Calculated properties

r2SCAN+D3(BJ) run on double perovskite cesium sodium indium chloride finished: volume per atom = 28.9 A^3/atom
r²SCAN run on Cu7 Si1 [Fm-3m, cubic], +1% uniaxial strain along [110], other dimensions held finished: calculated bandgap = 0.00 eV
r2SCAN+rVV10 run on Bi1 Fe2 O8 Sb1 [Immm, orthorhombic] (remark: not the ground state; doubtful: the cell and its end members may not have kept one structure) finished: alloy formation enthalpy from the Cmmm parent compounds FeBiO4 and FeSbO4 = 4.188 meV/atom
PBEsol+DMFT run on Co2 Ge2 La1 Zr1 [P-3m1, trigonal] finished: largest local d moment surviving at long times in the paramagnet = 0.214 μB, highest instantaneous on-site magnetic moment of the d electrons = 1.447 μB, quasiparticle mass enhancement 1/Z = 1.300
r²SCAN run on Pt3 Zn1 [I4/mmm, tetragonal] finished: phonon-limited basal-plane resistivity at 300 K = 39.84 μΩ-cm, phonon-limited electrical resistivity ρc at 300 K = 45.20 μΩ-cm, electron-phonon interaction constant lambda = 0.720, electronic mean free path at T = 300 K = 3.071 nm
r²SCAN run on Ag2HgGeTe4 [I-4] (remark: doubtful: the gap is so narrow that the bands may be crossed or inverted) finished: calculated direct gap Eg,dir = 0.088 eV
HISS run on CdZn4Te5 [Imm2] finished: calculated bandgap = 2.39 eV
SCAN run on Sc3IrGa2Al3 [P-62m] finished: formation energy = -0.93 eV/atom
MACE-MPA-0 (machine-learned potential) run on B4 Ga3 P7 [I-4m2, tetragonal], -3% biaxial strain in the (100) plane finished: volume per atom = 14.4 A^3/atom
GFN1-xTB (tight binding) run on B4 P3 Sb1 [Amm2, orthorhombic], +0.75% uniaxial strain along [100] finished: volume per atom = 13.2 A^3/atom
HSE12+SOC run on Au2 Cu1 Pd6 Zn3 [Cmmm, orthorhombic] finished: N(E) within ~0.4 eV of EF = 0.178 states/eV per atom
PBEsol+D3(BJ)-ATM run on MgGa2S4 [P-42m] (remark: without LO-TO splitting) finished: highest phonon wavenumber at q = 0 (without LO–TO splitting) = 375 cm⁻¹